First-principles data

* gaseous ScPhCl2, name: dichloro(phenyl)scandium: r²SCAN-D4//ωB97X-D3(BJ) (remark: not checked against measurements; an electronic state is unsure) vertical ionization energy 9.21 eV
* gaseous Co(CF3)(CO)4, name: tetracarbonyl(trifluoromethyl)cobalt: r²SCAN-D4//ωB97X-D3(BJ) (remark: not checked against measurements; the double hybrid and the other functionals disagree) vertical ionization energy 9.23 eV, AIE 8.69 eV, vertical electron affinity (VEA) 0.48 eV, adiabatic electron affinity (AEA) 1.49 eV, anion vertical detachment energy 2.54 eV